DFT results

When triclinic In3TeSeS2 [P1] is calculated with PET-MAD-S 1.6 (machine-learned potential), the volume per atom is 25.4 Å³/atom. When cubic CaSr3O [Pm-3m] is calculated with vdW-DF2, the enthalpy of formation is -1.11 eV per atom. When rhombohedral InSbTe2 [R3m] is calculated with r2SCAN+rVV10, the volumetric mass density is 6.243 g cm⁻³, the nearest-neighbor distance averaged over all atoms is 3.104 Å, the lattice constant a is 4.327 Å, the c-axis length is 24.20 Å and the avg. 1NN shell distance (Te site) is 3.122 Å. When rhombohedral NiCo3Zr2 [R-3m] ((10-10)-plane biaxial strain: -0.75%) is calculated with HSE, the computed energy band gap is 0.00 eV. When orthorhombic ordered HfSi0.5Ge0.5 [Pmmm] is calculated with rev-vdW-DF2, the electronic DOS in a window of about ±0.2 eV centered on the Fermi energy is 0.430 states/eV per atom and the mean Fermi velocity ⟨vF⟩ is 4.864 10⁵ m/s. We ran MACE-MPA-0 (machine-learned potential) on orthorhombic ZnCu2SiTe4 [Aem2] and found that its enthalpy of formation is -0.14 eV per atom. We ran HSE06+D3 on monoclinic O2BrF [Cc] (at 1 GPa) and found that its lattice constant a is 8.944 Å, its b is 5.120 Å, its c-axis length is 6.333 Å, its volumetric mass density is 3.400 g cm⁻³, its nearest-neighbor distance averaged over all atoms is 1.649 Å and its min. Br–1NN distance is 1.590 Å. We ran GGA-PBEsol on rhombohedral Sb3Ga4P6As [R3m] and found that its enthalpy of formation is 0.00 eV per atom. When a 2D slab of MoTe2 is calculated with rSCAN, the electronic DOS in a window of about ±0.2 eV centered on the Fermi energy is 0.160 states/eV per atom. When monoclinic ordered Ge0.75Si0.25 [C2/m] (+0.5% [100] uniaxial strain) is calculated with r²SCAN, the volume per atom is 22.1 Å³/atom. When monoclinic Au2In3Sb5 [C2/m] is calculated with r²SCAN, the electronic DOS in a window of about ±0.2 eV centered on the Fermi energy is 0.483 states/eV per atom. When rhombohedral Fe2Te3 [R-3] is calculated with GGA-PBEsol, the volume per atom is 19.9 Å³/atom. When cubic Nb15Ti [Pm-3m] is calculated with HSE, the lowest zone-centre optic mode frequency (negative when imaginary) is 97.77 cm⁻¹. We ran v2-sregTM on rhombohedral PtSnNbTe6 [R3] ((0001)-plane biaxial strain: -2%) and found that its electronic DOS in a window of about ±0.2 eV centered on the Fermi energy is 0.536 states/eV per atom. When Hf0.5Ti0.5O2 (orthorhombic, Pbcn) is measured, the optical gap is 3.42 eV (film, annealed, indirect allowed transition, XPS Hf:Ti 0.38:0.62, optical absorption). When tetragonal ordered Hf0.5Ti0.5O2 [P-421m] ((001)-plane biaxial strain: -0.5%) is calculated with HSE, the computed energy band gap is 3.89 eV. We ran PET-OMat-S (machine-learned potential) on monoclinic Ti3PbO7 [P21/m] (uniaxially strained by +3% along [010], zero transverse strain) and found that its strain energy Es is 9.132 meV per atom and its uniaxial normal stress (compression negative) is 7.409 GPa. We ran BEEF-vdW on rhombohedral CaGe2P2 [R-3m] (in the unit cell of SrGe2P2) and found that its electronic DOS in a window of about ±0.2 eV centered on the Fermi energy is 0.052 states/eV per atom. We ran HSE on tetragonal TaAg2LiSe4 [I-4] and found that its computed smallest direct gap is 2.502 eV. When Ba3Ge2Si2 [Immm] is calculated with r²SCAN, the volume per atom is 29.3 Å³/atom. When CsRbPtH4 [I-4m2] (+2% uniaxial strain along [100]) is calculated with PET-OMAD-S (machine-learned potential), the volume per atom is 21.8 Å³/atom. In experiments on CoNi4La (CaCu5 type, P6/mmm), the formation enthalpy is -147.3 kJ/mol (298 K). We ran MACE-MPA-0 (machine-learned potential) on orthorhombic CoNi4La [Cmmm] and found that its enthalpy of formation is -0.22 eV per atom. We ran r²SCAN on tetragonal Zn2AuGe [P4/mmm] and found that its electronic DOS in a window of about ±0.2 eV centered on the Fermi energy is 0.314 states/eV per atom and its mean Fermi velocity ⟨vF⟩ is 10.45 10⁵ m/s. When Pt3Ni4Si [P4/mmm] (at 9 GPa) is calculated with GAM, the net magnetic moment μ is 0.29 μB/atom. We ran HSE on orthorhombic CdRb2CsF5 [Immm] and found that its computed energy band gap is 6.30 eV.